At the r2SCAN+U level, Ho₅Cr₂O₁₂ (C2, #5) shows a formation energy from the elements of -3.37 eV per atom.
According to a learned potential, on a structure that the potential relaxed and DFT didn't, Ti₅Pt₃C (P6₃/mcm, #193) has a MLIP-relaxed volume (no DFT relaxation) of 14.44 Å^3/atom, a MLFF formation energy E_form of the MLFF-optimised structure without DFT re-optimisation of -0.847 eV per atom and a ΔE_MLIP vs. competing phases (MLIP-relaxed, not DFT-relaxed) of 37 meV/atom.
At the HSE06 level, Li₆LaAs₃ (R3̄m, #166) shows a theoretical smallest direct band-gap energy Eg,dir of 1.48 eV and a theoretical energy gap including spin-orbit interaction of 0.85 eV.
According to r²SCAN, ZnMo₂O₇ (C2, #5) has a ρ of 4.82 g cm⁻³, an energy relative to competing phases of 102 meV/atom and an E_coh of 5.18 eV per atom.
At the r²SCAN level, the (112̄0) face of Al₃VO₇ (R3m, #160) shows a surface energy per unit area of 1.76 J/m2.
At the r²SCAN level, the (001) face of Sr₃C₄Te (Immm, #71) shows a surface energy per unit area of 0.42 J/m2.
At the r2SCAN+rVV10 level, ZrCoNi₂P (I4̄m2, #119) shows a site magnetic moment (max.) of 1.91 Bohr magnetons, a magnetization of 0.34 T, a magnitude of the spin polarisation of the Fermi-level density of states of 23 % and an energy by which FM order is favored over the best competing order of 7 meV per magnetic atom.
According to r2SCAN+rVV10, ScSbF₆ (Imm2, #44) has a formation energy from the elements of -3.35 eV per atom.
At the r2SCAN+rVV10 level, Ir₃In₃B (P6̄2m, #189) shows a formation energy from the elements of -0.29 eV per atom.
According to r2SCAN+rVV10, Th3Sb3As (R3c) has a formation energy from the elements of -1.21 eV per atom.
At the r²SCAN level, Ba₂AgAu₆ (Pm, #6) shows a net spin moment of 0.00 μ_B/atom.
According to r2SCAN+U+rVV10, NiMo₂O₇ (Pc, #7) has a formation energy from the elements of -1.76 eV per atom.